Q: What does GGA-PBEsol give for Ag2Cu2Al (R3m)?
A: The calculated electronic band gap is 0.00 eV.